| Compound | Case | Functional | Remark | Result |
|---|---|---|---|---|
| amorphous SiO2 with a surface OH density of 4.1 nm⁻² | Cl atom (in Cl2Si; bonded to Si; one of 2 alike) of the adsorbed product of the step O-H* + O-SiCl3* → (O)2SiCl2* + HCl (earlier: SiCl4 binds at O-H and loses Cl as HCl), θ = 0.69 nm⁻² | HSE06 ΔSCF on r2SCAN+rVV10 geometries | not checked against measurements; one small patch, and a learned potential made the glass; the surface is metastable, as it has a lower form; the product may have lower forms | core-level Cl 2p3/2 binding-energy shift (relative to Cl bonded to Si in gaseous SiCl4) -0.56 eV |
| amorphous HfO2 with a surface OH density of 6.7 nm⁻² | Cl atom (bonded to Ti; accepting 3 H bonds from O; one of 3 alike) of intact adsorbed TiCl4, θ = 0.84 nm⁻² | r2SCAN ΔSCF on r2SCAN+rVV10 geometries | not checked against measurements; one small patch, and a learned potential made the glass; a bond of the surface opens | core-level Cl 2p3/2 binding-energy shift (relative to Cl bonded to Ti in gaseous TiCl4) -3.19 eV; initial-state part of the Cl 2p3/2 shift (relative to Cl bonded to Ti in gaseous TiCl4) -2.18 eV; final-state (screening) part of the Cl 2p3/2 shift (relative to Cl bonded to Ti in gaseous TiCl4) -1.01 eV |
| Ru(0001), with a quarter layer of O in hcp hollows (2×2) | Cl atom (in Cl3Hf; bonded to Hf, and to Ru of the surface; one of 2 alike) of the adsorbed product of the step HfCl4 → HfCl3* + Cl*, coverage 0.99 per nm² | r2SCAN ΔSCF on r2SCAN+rVV10 geometries | not checked against measurements; the product may have lower forms | core-level Cl 2p3/2 binding-energy shift (relative to Cl bonded to Hf in gaseous HfCl4, after adding the adsorbate-free surface's work function) -2.44 eV; initial-state part of the Cl 2p3/2 shift (relative to Cl bonded to Hf in gaseous HfCl4, after adding the adsorbate-free surface's work function) 0.20 eV; final-state (screening) part of the Cl 2p3/2 shift (relative to Cl bonded to Hf in gaseous HfCl4, after adding the adsorbate-free surface's work function) -2.64 eV |